monoclinic Ba3 F3 N1 in #11, (010) face, 6.0 Å film | DFT-HSE06 | calculated direct band gap: 1.988 eV
monoclinic P1 Pt3 Y1 in #6, Se-for-P substitution, 1 in 6 | DFT-r2SCAN | ΔE$_{sub}$: 1.9 eV
ZnPS3 in R-3, sheet, 4 layers | rev-vdW-DF2 | conduction band minimum below the vacuum level: 4.2 eV
hexagonal C2 Se1 Sn1 Ti4 in #187, (11-20) face, 6.4 Å film | r2SCAN+rVV10 | surface formation energy: 2.3 J m⁻²
monoclinic Co7 Ga3 in #12 | DFT-r2SCAN | DOS near E$_{F}$ (about ±0.2 eV): 0.492 states/eV per atom | degree of spin polarisation around E$_{F}$: -34.37 % | maximum local spin moment: 2.189 Bohr magnetons
rhombohedral Ga1 Mn3 Se8 V1 in #160, neutral Ga-on-Mn antisite, 26-atom cell | DFT-PBEsol (remark: doubtful) | DOS near E$_{F}$ (about ±0.4 eV): 0.399 states/eV per atom | degree of spin polarisation around E$_{F}$: -35.63 % | net spin magnetisation per cell: 8.697 Bohr magnetons | maximum local spin moment: 2.154 Bohr magnetons
Ta3Mo in I4/mmm, (100) surface, 4.6 Å film | DFT-HSE06 | work function φ: 4.7 eV
monoclinic Al1 Ga3 P2 Sb2 in #5, neutral Ga-on-Sb antisite, 32-atom cell | AM05 (remark: doubtful) | net spin magnetisation per cell: 0.275 Bohr magnetons | maximum local spin moment: 0.042 Bohr magnetons
orthorhombic Mo6 V1 W5 in #71, (001) face, 13.3 Å film | DFT-PBEsol | DOS near E$_{F}$ (about ±0.2 eV): 0.654 states/eV per atom
trigonal Ba1 Bi1 Mg2 Sb1 in #156, Sn-for-Sb substitution, 1 in 9 | vdW-DF-cx | calculated largest energy gap near the Fermi level: 0.914 eV | calculated E$_{LUMO}$ − E$_{HOMO}$: 0.000 eV
cubic Al1 Ni1 Pd1 Ti1 in #216 | EAM (force field) (remark: without LO-TO splitting) | highest-frequency Γ mode without LO–TO splitting: 234 cm^-1
monoclinic F5 Li2 Mn1 in #15, neutral missing F atom (next to 2 Li and 1 Mn), 32-atom cell, from the pure elements | DFT-r2SCAN | E$_{f}$: 4.1 eV
Ti5Ge in Cmmm | DFT-r2SCAN | calculated energy gap: 0.0 eV
rhombohedral Pd4 W1 in #166, (10-11) face, 7.1 Å film | HSE12s | DOS near E$_{F}$ (about ±0.2 eV): 0.858 states/eV per atom
MgY8S4 in I4/m, (101) surface, 11.0 Å film | DFT-r2SCAN | DOS near E$_{F}$ (about ±0.2 eV): 0.787 states/eV per atom
CoPtNi2 in P4/mmm, neutral Pt vacancy, 32-atom cell | PBEsol+DMFT | max. long-lived d moment (PM state): 1.592 Bohr magnetons | maximum equal-time d-shell moment: 1.892 Bohr magnetons
tetragonal Pd1 Pt6 V1 in #123 | DFT-HSE06 | DOS near E$_{F}$ (about ±0.4 eV): 0.719 states/eV per atom
NbNi4 in Imma | DFT-r2SCAN | volume per atom: 12 Å^3/atom
cubic Al1 Mn1 in #221 | DFT-HSE06 | DOS near E$_{F}$ (about ±0.4 eV): 0.331 states/eV per atom | degree of spin polarisation around E$_{F}$: -56.40 % | maximum local spin moment: 3.915 Bohr magnetons [measured: Al1 Mn1 (τ, P4/mmm): ordered moment 1.94 μB (for Mn)]
tetragonal Ir2 Np1 Si2 in #129, Zn-for-Si substitution (5-fold site), 12.5% Zn | DFT-PBEsol (remark: not the ground state) | length of lattice vector a: 4.103 Å | c-axis lattice parameter: 9.794 Å | average distance from the impurity site to the 5 nearest atoms: 2.493 Å | relative change in volume per atom: 0.880 %
hexagonal Nb1 Se2 in #194, Y-for-Nb substitution (site 2 of 2), 1 in 12 | HSE12 | DOS near E$_{F}$ (about ±0.4 eV): 0.458 states/eV per atom
tetragonal Al4 Ba2 Cu1 Ga3 in #115, neutral missing Ba atom, 30-atom cell, from the pure elements | DFT-r2SCAN | E$_{f}$: 3.4 eV
tetragonal Ga1 Pd4 Sn1 Zn2 in #123, neutral Pd-on-Zn antisite (14-fold site), 32-atom cell | DFT-PBEsol (remark: doubtful: the average over energy may be far from the value at the Fermi level itself, and can even change the other way) | DOS near E$_{F}$ (about ±0.4 eV): 0.373 states/eV per atom
trigonal Cs1 F6 K1 Rh1 in #156 | SevenNet-0 (machine-learned potential) (remark: doubtful: it relaxed to a cell whose proportions differ from the given one's by over 8%) | formation energy from the elements: -2.2 eV/atom